Calculations on the (100) surface of Ti2CSi (Pmn21) (4.5 Å film) with PET-OMat-S (machine-learned potential) yield a surface formation energy of 2.1 J m-2.